DFT results

V_As centre in the near-interface region of Al2O3 on cation-terminated In0.5Ga0.5As(001), 4.9 Å inside In0.5Ga0.5As from interface 1, the cation-terminated top In0.5Ga0.5As (001) surface capped by Al2O3 | DFT (r2SCAN) (remark: one site in one model; shallow levels aren't counted; includes a wider rearrangement of the stack) | stable charge state for E_F from E_V to E_C in In0.5Ga0.5As: 1 e